First-principles data

According to r2SCAN+rVV10, an ultrathin sheet of WMoVSe<sub>6</sub> has an electron affinity of 5.24 eV.

At the r2SCAN level, the (110) surface of La2OSe2 (Cmc21) (16.1 Å film) shows an electron affinity of 3.29 eV.

According to HSE06, a (11-20) slab of rhombohedral NaLi<sub>4</sub>NBr<sub>2</sub> (R-3m, No. 166) (3.8 Å slab) has an electron affinity of 1.81 eV.

According to LDA, a (010) slab of monoclinic Sn<sub>6</sub>SSe<sub>5</sub> (C2/m, No. 12) (12.6 Å slab) has an electron affinity of 4.10 eV.

At the PBEsol level, a (11-20) slab of rhombohedral InAl<sub>3</sub>P<sub>3</sub>Sb (R3m, No. 160) (8.1 Å slab) shows an electron affinity of 4.26 eV.

At the TASK level, an ultrathin sheet of rhombohedral Th<sub>2</sub>S<sub>2</sub>SeH<sub>2</sub> (R-3m, No. 166) (2L) shows an electron affinity of 4.02 eV.

At the r2SCAN level, a (010) slab of monoclinic InGaS<sub>2</sub>Se (Cm, No. 8) (7.6 Å slab) shows an electron affinity of 4.12 eV.

At the rVV10 level, a sheet of InBiS (C2/m) (5 layers) shows an electron affinity of 4.51 eV.